Computed values

InGaZnO₄ in a low-density amorphous state at 5.53 g/cm³, Ga atom (bonded to 4 O at 1.82 to 1.93 Å), defect-free, melt-quenched sample 1 | r2SCAN with semicore states (remark: such values missed their lab check; a learned potential made the glass) | quadrupole coupling C_Q of ⁷¹Ga: 19.9 MHz